C₁₀H₁₈N₂O₇Zn [P1̄, #2]
functional: r2SCAN+rVV10
mean Bader atomic volume of nitrogen: 12.7 Å3
mean Bader atomic volume of hydrogen: 4.1 Å3
mean Bader atomic volume of zinc: 10.6 Å3
mean Bader atomic volume of carbon: 9.0 Å3
mean Bader atomic volume of oxygen: 17.7 Å3

SnAgCaSr [F4̄3m, #216]
functional: r²SCAN
mean Bader atomic volume of strontium: 20.1 Å3
mean Bader atomic volume of calcium: 15.8 Å3
mean Bader atomic volume of silver: 33.8 Å3
mean Bader atomic volume of tin: 46.0 Å3

AuGdPbTe₃ [Cmcm, #63]
functional: r2SCAN+rVV10
mean Bader atomic volume of lead: 26.6 Å3
mean Bader atomic volume of gadolinium: 18.3 Å3
mean Bader atomic volume of gold: 25.1 Å3
mean Bader atomic volume of tellurium: 36.0 Å3

Ca₅N₂S₂ [C2/m, #12]
functional: r²SCAN
mean Bader atomic volume of calcium: 13.9 Å3
mean Bader atomic volume of nitrogen: 24.2 Å3
mean Bader atomic volume of sulfur: 33.9 Å3

RhCu3 [C2/m]
functional: r²SCAN
mean Bader atomic volume of rhodium: 15.2 Å3
mean Bader atomic volume of copper: 11.2 Å3

Pd₂S₃ [Cmcm, #63]
functional: r2SCAN+rVV10
mean Bader atomic volume of palladium: 17.1 Å3
mean Bader atomic volume of sulfur: 21.9 Å3

Sn₂PbLi₈ [R3̄m, #166]
functional: r²SCAN
mean Bader atomic volume of lithium: 4.0 Å3
mean Bader atomic volume of lead: 62.3 Å3
mean Bader atomic volume of tin: 52.9 Å3

BiTi₂ [I4/mmm, #139]
functional: r²SCAN
mean Bader atomic volume of titanium: 14.9 Å3
mean Bader atomic volume of bismuth: 28.2 Å3